Computed values

| crystal | symmetry | system | theory | remark | result |
|---|---|---|---|---|---|
| hexagonal Cu6MgZn6 | P6/mmm, #191 | - | PET-MAD-S 1.6 (machine-learned potential) | - | formation energy -0.12 eV/atom |
| orthorhombic ordered HgSe0.75Te0.25 | Pmn21, #31 | neutral Hg vacancy defect (Vac_Hg) (site 1 of 3), 32-atom cell | r2SCAN | doubtful: the moment doesn't fit the electron count, so bands are partly filled on this k-mesh | net spin moment of the cell 1.154 μB; largest spin moment on one atom 0.062 μB |
| trigonal Ag3GeSi2Y3 | P31m, #157 | As incorporated on the Si sublattice (As_Si), 1 in 6 | vdW-DF-C09 | doubtful: it includes the strain energy of another functional's geometry | substitution energy -0.75 eV |
| Ti3Ga | - | (111) film, about 9 Å thick, with Al for the outermost Ga | PBEsol | - | mean distance to the nearest neighbour 2.723 Å; height between the outermost atoms 7.179 Å; distance from a replaced site to the nearest atom of the rest of the film 2.820 Å |
| MgScZr2 | Pmm2 | - | PBEsol | - | density of states within about 0.4 eV of the Fermi level 1.118 states/eV per atom |
| VAgAl2 | P4/mmm | (110) surface, 5.8 Å film | r2SCAN | doubtful | density of states within about 0.2 eV of the Fermi level 0.527 states/eV per atom; spin polarisation near the Fermi level -11.50 %; largest spin moment on one atom 2.019 μB |
| hexagonal InPd3 | P63/mmc, #194 | (0001)-oriented surface, 15.9 Å film | r2SCAN | - | surface energy 1.31 J/m2 |
| hexagonal AlBaCu2 | P63/mmc, #194 | - | r2SCAN | - | lattice constant a 4.307 Å; lattice constant c 11.43 Å; density 5.269 g/cm³; mean distance to the nearest neighbour 2.669 Å; shortest distance between two atoms 2.505 Å |
| Ni2B | Pnma | neutral B interstitial, 24-atom cell, Ni-rich | LDA | doubtful: it includes the strain energy of another functional's geometry | formation energy 1.27 eV |
| MoCoNi2 | I4/mmm | (100) surface, 3.5 Å film | PBEsol | - | surface energy 2.96 J/m2 |
| CaPd2Ag4 | I4/mmm | neutral Pd vacancy, 28-atom cell, from the pure elements | optPBE-vdW | - | formation energy 1.34 eV |
| monoclinic BiFO3S | P21/m, #11 | (010)-oriented surface, 10.6 Å film | HSE12+SOC | - | electron affinity 3.94 eV |
| tetragonal Ag2BaGaGe | P4/nmm, #129 | - | PET-OMAD-S (machine-learned potential) | - | volume 22.3 Å³/atom |
| orthorhombic Al3Co3Li3Nb2Ta | Imm2, #44 | - | r2SCAN+rVV10 | - | formation energy -0.30 eV/atom |
| monoclinic La5O12Ti2 | C2/m, #12 | neutral La vacancy defect (Vac_La) (site 2 of 3), 38-atom cell, from the pure elements | r2SCAN+SOC | doubtful: it includes the strain energy of another functional's geometry | formation energy 15.40 eV |
| rhombohedral CF3Sc3 | R-3, #148 | - | r2SCAN+D3(BJ)-ATM | - | volume 13.2 Å³/atom |
| BaRhPdSb2 | P4/nmm | (100) surface, 9.4 Å film | HISS | - | work function 4.01 eV |
| monoclinic Ag9Cu | C2/m, #12 | (110)-oriented surface, 11.2 Å film | PET-OMAD-S (machine-learned potential) | - | surface energy 1.25 J/m2 |
| hexagonal N2STi2 | P63/mmc, #194 | Sb incorporated on the S sublattice (Sb_S), 1 in 6 | HSE06 | - | density of states within about 0.4 eV of the Fermi level 0.097 states/eV per atom |
| Ni5Ge | - | (100) film, about 11 Å thick, with Co for the outermost Ni | HSE06 | - | net magnetic moment 0.87 μB/atom |
| orthorhombic O11Zr6 | Pmm2, #25 | Nb incorporated on the Zr sublattice (Nb_Zr) (site 3 of 6), 8.33% Nb | HSE06 | - | calculated widest gap near the Fermi level 2.802 eV; calculated gap between filled and empty levels 1.247 eV; net spin moment of the cell 1 μB; largest spin moment on one atom 0.552 μB |
| monoclinic ordered Sn0.2Si0.8 | Cm, #8 | neutral Sn-on-Si antisite defect (Sn_Si) (site 4 of 5), 30-atom cell, Sn-rich | HSE06 | doubtful: it includes the strain energy of another functional's geometry | formation energy 0.47 eV |
| tetragonal B6Np | P4/mmm, #123 | neutral B vacancy defect (Vac_B) (site 2 of 2), 28-atom cell, B-rich | BEEF-vdW | doubtful: it includes the strain energy of another functional's geometry | formation energy 2.21 eV |
| Au4In2SnSb | I4/mmm | (100) surface, 11.2 Å film | HSE06 | doubtful: it includes the strain energy of another functional's geometry | surface energy 0.39 J/m2 |